fluorite-type barium fluoride (initial space group C2/m) was studied in r2SCAN, where its relative energy (fluorite-type polymorph taken as zero) equals 0.01 meV atom⁻¹, its ν (Hill average) equals 0.317, its longitudinal acoustic velocity (polycrystalline average) equals 4.429 km s⁻¹, its aggregate shear-wave velocity V_S equals 2.290 km s⁻¹ and its θ_D from the mean sound velocity equals 282.5 K. When BaF2 (Fm-3m) is measured, the Poisson's ratio is 0.309 (298 K, Hill average of single-crystal elastic constants), the longitudinal speed of sound is 4.35 km/s (fluorite, polycrystal), the transverse speed of sound is 2.284 km/s (fluorite, 298 K, Hill average, pulse superposition) and the Debye temperature is 294 K (CaF2 type, 298 K, diffraction, X-ray Debye-Waller factors).
strontium fluoride [P4_2/mnm] was studied in PBEsol, where its relative energy (fluorite-type polymorph taken as zero) equals 111.1 meV atom⁻¹.